rev-vdW-DF2 predicts that the band of the antisymmetric deformation of CH3 bonded to Si (4 modes per cell) at the reacting site after the step O-H* + SiMe3(OMe) → O-SiMe2(OMe)* + CH4 on amorphous SiO2 with 4.1 OH per nm² (1.5 nm² cell) (remark: such values missed their lab check in r2SCAN+rVV10; one small patch, and a learned potential made the glass; the product may have lower forms) has a harmonic wavenumber (intensity-weighted mean) of 1405 cm-1.